{"formula": "Al(CH3CH(CH2)CH3)2(Cp)(a) → Al(CH3CH(CH2)CH3)2(a) + Cp(a) on aluminum-terminated Ni2Al3(10-11)", "xc": "r2SCAN+rVV10//rev-vdW-DF2", "remark": "this method puts whole depositions too far uphill; an adsorbate's ring lies on the surface, and has nearly left its metal", "ΔrE for separately adsorbed species [eV]": -0.63}
{"formula": "reaction Ru(PhEt)(chd)* + O* → Ru(chd)* + cyclo[C(CH2CH3)CH(O)CHCHCHCH]* on Ru(10-11)", "case": "PhEt: ethylbenzene, chd: 1,3-cyclohexadiene", "xc": "RPBE//rev-vdW-DF2", "remark": "this method puts whole depositions too far uphill; an adsorbed state has a lower form, perhaps behind a barrier; an adsorbate's ring lies on the surface, and has nearly left its metal", "ΔrE for separately adsorbed species [eV]": -0.81}
{"formula": "otherwise H-capped (11-20) surface of the 4H polytype of SiC", "case": "reaction CH3* + H* → CH2* + H2(g) (elimination from an adsorbed fragment; the group's H leaves with the other site's H) at two bonded surface atoms (Si-CH3 and C-H), computational cell spanning 1.07 nm^2", "xc": "HSE06-D3(BJ)//r2SCAN+rVV10", "remark": "not checked against measurements; the path's product lies well above the lowest", "reaction energy to the separated products [eV]": 4.36, "ΔEr to the adsorbed state, before desorption [eV]": 4.29, "E_des of the gas-phase product [eV]": 0.07}
{"formula": "reaction Al(CH3)(Cp)* → Al(CH3)* + (Cp)* on Al/Cu-terminated η2-CuAl(001) (axes b < c < a)", "xc": "r2SCAN+rVV10//rev-vdW-DF2", "remark": "this method puts whole depositions too far uphill", "ΔrE for separately adsorbed species [eV]": -0.29}
{"formula": "HfSi(210) surface reaction SiCl2F2* → SiCl2F* + F* (Si-terminated slab, cell edges b < c < a)", "xc": "r2SCAN+rVV10//rev-vdW-DF2", "remark": "not checked against measurements", "ΔrE for separately adsorbed species [eV]": -1.54}
{"formula": "borosilicate glass (BSG) with 4 B atoms per 15 Si atoms (Si30B8O72 cell)", "case": "reaction B-O + HCl → B-Cl + H-O of one molecule with one B-O bond, attack on B in one BO3 unit, breaking a representative 1.37 Å bond to the O that bridges 1 B and 1 Si at 131°", "xc": "r2SCAN on r2SCAN+rVV10 geometries", "remark": "the same calculation in r2SCAN+rVV10 missed its lab check on reaction energies; the glass is a bond-switching model", "reaction energy ΔE referenced to the isolated molecule and the bare glass, negative if favorable [eV]": 0.76}
{"formula": "elementary step *SiBr2Cl → *SiBrCl + *Br on the Si/Ti-terminated (131) facet of TiSi2 (C54 structure, a < b < c)", "xc": "optB88-vdW//rev-vdW-DF2", "remark": "not checked against measurements", "ΔrE for separately adsorbed species [eV]": -1.15}
{"formula": "reaction RuO3(OH)* + H* → RuO3* + H2O* on the Al/Ru-terminated RuAl(110) surface", "xc": "RPBE//rev-vdW-DF2", "remark": "this method puts whole depositions too far uphill", "ΔrE for separately adsorbed species [eV]": 0.34}
{"formula": "Ir–C2H4 bond cleavage in adsorbed Ir(C2H4), giving Ir* + C2H4*, on Ir(100)", "xc": "r2SCAN+rVV10//rev-vdW-DF2", "remark": "this method puts whole depositions too far uphill", "ΔrE for separately adsorbed species [eV]": 0.28}
{"formula": "NH2/NH-terminated β-Si3N4(10-10) (4.5 NH2/nm², 4.5 NH/nm²)", "case": "etch step (*N)SiF3 + HF(g) + HF(g) → *NH + HF(g) + SiF4(g) (HF breaking the last Si-N back bond, with a second HF as the proton's relay; once the site has reacted with 2 HF; the site also has a dative bond to *NH2), lateral cell size: 1.32 nm²", "xc": "RPBE//r2SCAN+rVV10", "remark": "not checked against measurements", "reaction energy from separated reactants to separated products [eV]": -1.05}
{"formula": "reaction HfCpCl3* + H* → HfCl3* + CpH* on Hf/N-terminated HfN(100)", "xc": "r2SCAN+rVV10//rev-vdW-DF2", "remark": "this method puts whole depositions too far uphill", "ΔrE for separately adsorbed species [eV]": 0.95}
{"formula": "surface reaction CH3CH2CCH_ads → CH3CH2CC_ads + H_ads on CoSi2(110), Co/Si termination", "xc": "optB88-vdW//rev-vdW-DF2", "remark": "not checked against measurements", "ΔrE for separately adsorbed species [eV]": 0.94}
{"formula": "elementary step Si2H6* → SiH3SiH2* + H* on CoSi(100) (Co/Si termination, PF3 precoverage 4.3 nm⁻²)", "case": "periodic surface cell of 1.17 square nanometres", "xc": "rev-vdW-DF2", "remark": "not checked against measurements", "ΔrE for separately adsorbed species [eV]": 0.02}
{"formula": "amorphous La2O3", "case": "reaction La-O + HBr → La-Br + H-O of one molecule with one La-O bond, lowest found in a search over such bonds", "xc": "rev-vdW-DF2 on r2SCAN+rVV10 geometries", "remark": "the same calculation in r2SCAN+rVV10 missed its lab check on reaction energies; a learned potential made the glass; the search is unsure in glasses with a metal; the attacked bond doesn't fully break", "reaction energy ΔE referenced to the isolated molecule and the bare glass, negative if favorable [eV]": -2.51}
{"formula": "surface reaction NH2_ads → NH_ads + H_ads on Ti5Si3(0001), Si/Ti termination", "xc": "r2SCAN+rVV10//rev-vdW-DF2", "remark": "not checked against measurements; run without spin, with rev-vdW-DF2's change with spin added; the program warned about an electronic state", "ΔrE for separately adsorbed species [eV]": -1.90}
{"formula": "dissociation of adsorbed HI into adsorbed H and I on Mo(110) with 8.9 preadsorbed Cl atoms per nm²", "case": "periodic surface cell of 1.12 square nanometres", "xc": "r2SCAN+rVV10//rev-vdW-DF2", "remark": "not checked against measurements; the layer rearranges into a higher form than its reference, and a lower one may exist", "ΔrE for separately adsorbed species [eV]": -1.01}
{"formula": "Cl/Si0.5Ge0.5(100)-(2×1) at a coverage of one Cl on each dimer atom", "case": "etch step (*Si)GeCl3 + H(g) → *Si• + GeHCl3(g) (H• breaking the last Ge-Si back bond, from the Ge side; once the site has reacted with 2 Cl2), at a site with one Ge that starts bonded to Cl at 2.18, Cl at 2.18, Cl at 2.20, Cl at 2.77 and Si at 2.53 Å, whose 2.53 Å bond breaks, 1.22 nm² cell", "xc": "r2SCAN+rVV10", "remark": "not checked against measurements; includes the strain of a crowded layer; may include the relief of strain in an etched pit; one random arrangement of the alloy; other bonds change too", "reaction energy from separated reactants to separated products [eV]": -3.55}
{"formula": "reaction Rh(EtCp)* → Rh* + (EtCp)* on Rh(100)", "xc": "r2SCAN+rVV10//rev-vdW-DF2", "remark": "this method puts whole depositions too far uphill", "ΔrE for separately adsorbed species [eV]": -0.36}
{"formula": "alpha-cristobalite SiO2 (101) surface, single silanol coverage 4.9 /nm²", "case": "reaction O-H* + O-ZrCl3* → (O)2ZrCl2* + HCl (later ligand exchange; following O-H* + ZrCl4 → O-ZrCl3* + HCl; the grafted Zr is bonded to one O and one OH of the surface), 1.63 nm² simulation cell", "xc": "r2SCAN+rVV10", "remark": "not checked against measurements", "ΔE_rxn (separated products) [eV]": 0.80, "reaction energy ΔE before by-product desorption, products adsorbed [eV]": 0.57, "desorption energy of the gas-phase product [eV]": 0.23}
{"formula": "hydroxylated monoclinic ZrO2(-111), with 4.5 bridging OH per nm²", "case": "reaction O-H* + (O)2Zr(NEtMe)2* → (O)3Zr(NEtMe)* + HNEtMe (later ligand exchange; following O-H* + Zr(NEtMe)4 → O-Zr(NEtMe)3* + HNEtMe and then O-H* + O-Zr(NEtMe)3* → (O)2Zr(NEtMe)2* + HNEtMe; the grafted Zr is bonded to four O of the surface), computational cell spanning 1.33 nm^2", "xc": "RPBE//r2SCAN+rVV10", "remark": "not checked against measurements; may be largely strain; the initial surface has a lower form", "reaction energy to the separated products [eV]": 0.34, "ΔEr to the adsorbed state, before desorption [eV]": -0.37}
{"formula": "elementary step BH3* + I* → BH2* + HI* on Cu(111)", "xc": "RPBE//rev-vdW-DF2", "remark": "not checked against measurements", "ΔrE for separately adsorbed species [eV]": 1.85}
{"formula": "Ge(111) capped by a monolayer of H, one on each topmost Ge", "case": "etch step (*Ge)SiBr3 + Br(g) → *Ge• + SiBr4(g) (Br• breaking the last Si-Ge back bond, from the Si side), in-plane supercell area: 1.25 nm2", "xc": "r2SCAN+rVV10", "remark": "not checked against measurements; without the halogen atom's spin-orbit coupling", "most favorable ΔEr among the sites examined, with reactants and products both at infinite separation [eV]": -1.05}
{"formula": "fluorine-passivated α-Al2O3(0001) with 15.3 fluorine atoms per nm²", "case": "ligand transfer F* + TiCl4 → Cl* + TiFCl3, which hands Cl to a top Al atom (originally bonded to 3 O and 3 F; already with 2 Cl in place of as many F), in-plane supercell area: 1.37 nm2", "xc": "r2SCAN+rVV10", "remark": "not checked against measurements; a surface atom is also pulled from its site", "ΔE_rxn (separated reactants → adsorbed products, before desorption) [eV]": 0.99}
{"formula": "the reaction Al(CH3O)Cl* → Al(CH3O)* + Cl* on Al-terminated D023-ZrAl3(110)", "xc": "rev-vdW-DF2", "remark": "this method puts whole depositions too far uphill", "ΔrE for separately adsorbed species [eV]": 0.49}
{"formula": "reaction (Cp)* → cyclo[CCHCHCHCH]* + H* on Al/Cu-terminated θ-CuAl2(101)", "xc": "RPBE//rev-vdW-DF2", "remark": "not checked against measurements", "ΔrE for separately adsorbed species [eV]": 0.31}
{"formula": "(001)-oriented silicon with a clean 2×1 surface", "case": "reaction Ge2H6(g) → Ge2H5* + H* (dissociative adsorption) at facing atoms of two dimer rows (bare Si and bare Si), computational cell spanning 2.36 nm^2", "xc": "HSE06-D3(BJ)//r2SCAN+rVV10", "remark": "not checked against measurements; a state with two lone dangling bonds may have a lower, spin-polarized form", "reaction energy relative to the separated reactants [eV]": -2.67}
{"formula": "reaction Ni(acac)* → Ni* + acac* on Al-terminated NiAl(100)", "case": "acac: acetylacetonate", "xc": "rev-vdW-DF2", "remark": "this method puts whole depositions too far uphill", "ΔrE for separately adsorbed species [eV]": -0.41}
{"formula": "surface reaction CoCl2* + H* → CoCl* + HCl* on an Al/Co-terminated CoAl(110) slab precovered with 6.6 H adatoms per nm²", "case": "periodic surface cell of 0.91 square nanometres", "xc": "r2SCAN+rVV10//rev-vdW-DF2", "remark": "this method puts whole depositions too far uphill; the energy of spin polarization is rev-vdW-DF2's; the slab's lower magnetic state isn't used", "ΔrE for separately adsorbed species [eV]": 1.37}
{"formula": "H-transfer step from adsorbed SiH2(CH3)2 to the Co(0001) surface, SiH2(CH3)2* → SiH(CH3)2* + H*", "xc": "rev-vdW-DF2", "remark": "not checked against measurements", "ΔrE for separately adsorbed species [eV]": -1.71}
{"formula": "amorphous In2O3", "case": "reaction In-O + HCl → In-Cl + H-O of one molecule with one In-O bond, mean over 2 typical bonds", "xc": "r2SCAN on r2SCAN+rVV10 geometries", "remark": "the same calculation in r2SCAN+rVV10 missed its lab check on reaction energies; a learned potential made the glass; the search is unsure in glasses with a metal; at some sites it includes a lasting rearrangement of the glass", "reaction energy ΔE referenced to the isolated molecule and the bare glass, negative if favorable [eV]": 1.53}
{"formula": "clean (110) surface of InP", "case": "etch step (*Br)(*P)InBr2 → the surface without it + InBr3(g) (InBr3 leaving; once the site has reacted with 3 Br2), in-plane supercell area: 1.47 nm2", "xc": "HSE06-D3(BJ)//r2SCAN+rVV10", "remark": "not checked against measurements; it's only for a move to another site", "E_rxn to the adsorbed product state [eV]": -0.49}
{"formula": "amorphous phase of Nb2O5", "case": "reaction Nb-O + CH3OH → Nb-OCH3 + H-O of one molecule with one Nb-O bond, one bond chosen as representative, 2.05 Å long, coordination 7 O at the attacked Nb and 2 Nb at the leaving O, angle at that O 110°", "xc": "r2SCAN on r2SCAN+rVV10 geometries", "remark": "the same calculation in r2SCAN+rVV10 missed its lab check on reaction energies; a learned potential made the glass; other bonds change too; the search is unsure in glasses with a metal; the attacked bond doesn't fully break", "reaction energy ΔE referenced to the isolated molecule and the bare glass, negative if favorable [eV]": 0.60}